First-principles data

At the RPBE ΔSCF on r²SCAN+rVV10 geometries level, a surface Ta atom (bonded to 5 N, and to Cl of the adsorbate; 0.5 Å below the adsorbate-free surface's top heavy atom; one of 3 alike) beside reacted GaCl3 (split into Cl2Ga (on Ta) and Cl (on Ta)) on bare cubic TaN(100), distorted (coverage 0.65 per nm²) (remark: its lab check passed, but had no case like this; the thin slab distorts; the surface is metastable, as it has a lower form; the slab is probably too thin, so it may be 0.4 eV off; other products may be lower) shows a Ta 4f7/2 relative binding energy (substrate line set to zero) of -0.03 eV.
According to r²SCAN ΔSCF on r²SCAN+rVV10 geometries, a Ta atom (in C8H24N4Ta; bonded to 4 N, and to 2 O of the surface) of the adsorbed product of the step O-H* + Ta(NMe2)5 → O-Ta(NMe2)4* + HNMe2 on (-111) face of monoclinic-phase HfO2 hydroxylated to 2.3 terminal and 2.3 bridging OH nm⁻² with 2.3 coadsorbed H2O nm⁻² (coverage 0.76 per nm²) (remark: not checked against measurements; the product may have lower forms; less sure for a transition metal in a compound) has a ΔBE of Ta 4f7/2 vs. 5-fold N-coordinated Ta in gas-phase Ta(N(CH3)2)5 of 0.82 eV, an initial-state part of the Ta 4f7/2 shift (relative to Ta bonded to 5 N in gaseous Ta(NMe2)5) of 1.69 eV and a final-state (screening) part of the Ta 4f7/2 shift (relative to Ta bonded to 5 N in gaseous Ta(NMe2)5) of -0.87 eV.
According to PBEsol ΔSCF on r²SCAN+rVV10 geometries, a Ta atom (in C10H31N5Ta, which has no bond to the surface; bonded to 5 N) of reacted Ta(NMe2)5 (turned into C10H31N5Ta (with H from the slab, with no bond to the surface)) on OH- and NH-covered beta-phase Si3N4(0001) (6.0 and 6.0 per nm², respectively) (coverage 0.67 per nm²) (remark: not checked against measurements; the surface is metastable, as it has a lower form; other products may be lower; less sure for a transition metal in a compound) has a ΔBE of Ta 4f7/2 vs. 5-fold N-coordinated Ta in gas-phase Ta(N(CH3)2)5 of 1.54 eV.
At the r²SCAN ΔSCF on r²SCAN+rVV10 geometries level, a Ta atom (in Cl3Ta; bonded to 3 Cl, and to 3 O of the surface) of the adsorbed product of the step O-H* + O-TaCl4* → (O)2TaCl3* + HCl (earlier: TaCl5 binds at O-H and loses Cl as HCl) on amorphous Ta2O5 with 4.7 OH per nm² (coverage 0.79 per nm²) (remark: its lab check passed, but had no case like this; one small patch, and a learned potential made the glass; the surface is metastable, as it has a lower form; the product may have lower forms; less sure for a transition metal in a compound) shows a Ta 4f7/2 relative binding energy (substrate line set to zero) of -0.43 eV, an initial-state Ta 4f7/2 chemical shift referenced to the substrate signal of -0.44 eV and a relaxation contribution to the Ta 4f7/2 chemical shift with respect to the substrate peak of 0.01 eV.